Calculated properties

[GGA-PBEsol] a 2-atom Rh cluster on bare Si0.5Ge0.5(100), with buckled dimers (p(2×2)), lowest form found, including any reaction with the surface (remark: the same calculation in r2SCAN+rVV10 missed its lab check; an atom lies within the surface; the lowest form lies wholly beneath the top layer; it reacts with the surface, and a lower structure may well be missing): Eb/n relative to isolated adatoms (positive = attractive) = 0.49 eV, energy per atom relative to the bulk metal = -0.22 eV
[HSE] C (Fd-3m, No. 227), nearest-neighbor As_C–C_i pair, most stable configuration of each charge state (remark: the spin is unsure): (+1/0) donor level above the valence band = 1.32 eV, dε(+1/0)/dP, referenced to the VBM = -2 meV/GPa, shift per unit pressure of the (+1/0) trap depth measured from the conduction band edge, EC − ET = 8 meV/GPa
[ωB97M-V//r2SCAN+rVV10] hydroxylated HfO2 (monoclinic) (-111), 2.3 terminal + 2.3 bridging OH/nm^2, reaction O-H* + O-Hf(OtBu)3* → (O)2Hf(OtBu)2* + tBuOH (later ligand exchange; following O-H* + Hf(OtBu)4 → O-Hf(OtBu)3* + tBuOH; the grafted Hf is bonded to two O of the surface), lateral cell area of 1.31 nm² (remark: not checked against measurements): ΔE_rxn (separated products, best site found) = 1.99 eV
[binary-encounter-Bethe (BEB) theory on G0W0 levels//ωB97X-D3(BJ)] gaseous Mo(NMe2)2, name: bis(dimethylamido)molybdenum (remark: not checked against measurements): Maxwellian-averaged ionization rate coefficient at an electron temperature of 2 eV = 1.8e-15 m³/s, Maxwellian-averaged ionization rate coefficient at an electron temperature of 3 eV = 9.9e-15 m³/s, Maxwellian-averaged ionization rate coefficient at an electron temperature of 5 eV = 4.7e-14 m³/s, Maxwellian-averaged ionization rate coefficient at an electron temperature of 10 eV = 2e-13 m³/s
[r²SCAN] GB diffusion of Ti in the Σ5 (210)[001] symmetric tilt GB of fcc Rh (remark: this method missed its lab check): migration barrier of the Ti_Rh–V_Rh complex in the [001] direction = 1.17 eV, migration barrier of the Ti_Rh–V_Rh complex in the [1-20] direction = 1.46 eV, Ti interstitial(cy) migration barrier along [001] = 0.94 eV, Ti interstitial(cy) migration barrier along [1-20] = 1.25 eV
[r2SCAN on r2SCAN+rVV10 geometries] bromine-passivated Si(100)-2×1 surface with a single Br on every dimer atom, O atom (in Cl2MoO2; bonded to Mo) of reacted MoO2Cl2 (turned into BrCl2MoO2 (with Br from the slab, on Si)), θ = 0.85 nm⁻² (remark: other products may be lower): O Bader charge (ground state) = -0.68 e
[r2SCAN+rVV10] single-atom F adsorbate on free-standing puckered GeSe monolayer (remark: such values missed their lab check): (+1/-1) transition level above the valence band = 0.52 eV, (+1/-1) transition level below the conduction band = 1.09 eV, ε(+1/-1) − E_vac = -4.47 eV
[ωB97M-V//ωB97X-D3(BJ)] gas-phase dissociation AsMe2(tBu) → AsMe2 + tBu (remark: not checked against measurements): bond dissociation energy at 0 K = 2.43 eV
[HSE] diamond-cubic Ge (Fd-3m), Al on Ge's site next to N on Ge's site, net spin 1 μB at charge -1 and 0 μB at charge -2 (remark: one charge is never the lowest (negative U)): (-1/-2) double acceptor level above the valence band = 0.52 eV, (-1/-2) double acceptor level below the conduction band = 0.27 eV
[BEEF-vdW on rev-vdW-DF2 geometries] bare tetragonal SrTiO3(001), SrO-ended, ordered monolayer of the carboxylic acid C7H6O2 (R-COOH → RCOO* + H*, R = phenyl, H* on a surface anion) (remark: not checked against measurements; a small difference, which magnifies errors): incremental reaction energy per added molecule (2.20 → 3.30 nm⁻², negative if exothermic) = -1.7 eV, incremental reaction energy per added molecule (3.30 → 4.95 nm⁻², negative if exothermic) = -1.3 eV
[HSE] silicon monovacancy near the interface of Si3N4 with the (001) face of silicon, 3.8 Å deep in Si, measured from interface 1 (remark: one site in one model; the defect moves or rebonds away from this site; includes a wider rearrangement of the stack; the carrier is trapped on other atoms nearby; this method missed its lab check): +2/0 trap level above the silicon valence band edge = 0.11 eV
[HSE06+rVV10 on r2SCAN+rVV10 geometries] one In adatom on freestanding monolayer h-BN with a single V_B, in-plane lattice expanded by 4% biaxially (remark: the same calculation in r2SCAN+rVV10 missed its lab check): Eb at the lowest-energy site, relative to the free atom (positive = bound) = 6.87 eV, ETS (through-sheet penetration, free atom = 0) = -6.70 eV, relative energy of the deepest site (zero: adatom on pristine sheet) = -6.54 eV, energy at the top of the pass-through path measured from the adatom state on the pristine monolayer = -6.37 eV